Computed values

Q: What does optB88-vdW//rev-vdW-DF2 give for cyclo-C(CHC)CHCHCHCHCH adsorbed on Ru(10$\bar{1}$1) (remark: the same calculation in rev-vdW-DF2 missed its lab check)?
A: The formation energy relative to CH$_4$(g) and H$_2$(g) is 5.81 eV.

Task: estimate the rev-vdW-DF2 result for Si-precovered Mo(110) (14.3 Si per nm²) with adsorbed SiCl (periodic surface cell of 1.12 square nanometres) (remark: this method missed its lab check on clean surfaces).
Answer: E$_{form}$ (ref. SiH$_4$(g), HCl(g), H$_2$(g)) -1.19 eV

Q: What does DD-PBE0 give for an interstitial O2 molecule in amorphous InGaZnO4 of low density (4.75 g/cm³) (at a site beside a void where it rests at charge 0 as a triplet O2 molecule, with O bonded to no metal, and O bonded to no metal, Fermi level at the conduction band minimum, against O2 gas) (remark: a learned potential made the glass; not checked against measurements, and a related check on crystals missed; without dispersion; one site in one model; includes a lasting rearrangement of the glass)?
A: The formation energy in charge state -2 is -1.65 eV.

Task: estimate the optB88-vdW//rev-vdW-DF2 result for I-precovered Rh(111) (6.0 I per nm²) with adsorbed CH (periodic surface cell of 1.01 square nanometres) (remark: the same calculation in rev-vdW-DF2 missed its lab check on clean surfaces).
Answer: formation energy relative to CH$_4$(g) and H$_2$(g) 1.15 eV and E$_{ads}$ − E$_{ads}$(clean surface), positive if weaker 0.50 eV